When HfTiCAs [P-3m1] is calculated with r2SCAN meta-GGA, the partial DOS of Hf 5d states at EF per eV and Hf atom is 0.69, the partial DOS of Ti 3d states at EF per eV and Ti atom is 1.18, the partial DOS of C 2p states at EF per eV and C atom is 0.11, the partial DOS of As 4s states at EF per eV and As atom is 0.011 and the partial DOS of As 4p states at EF per eV and As atom is 0.33. When Tl2Ge2S5 [C2/c] is calculated with r²SCAN+rVV10, the average Bader volume per Tl atom is 30.3 Å^3, the average Bader volume per Ge atom is 12.6 Å^3 and the average Bader volume per S atom is 29.7 Å^3.